First-principles data

According to PBEsol on HSE06 geometries, the H-H pair ($\mathrm{H_{i}}$–$\mathrm{H_{i}}$) in magnesium oxide (charge -1, spin 1/2, about D2h symmetry, nucleus: Mg with 1 H at 2.04 Å and 6 O at 2.04 to 2.19 Å, 2.04 Å from the atom with the most spin, mean of 4 alike) (remark: this charge is never the stable one) has a C$_{Q}$(²⁵Mg) of -3.94 MHz and an integrated spin magnetization in the atom's Voronoi volume of 0.014 electrons.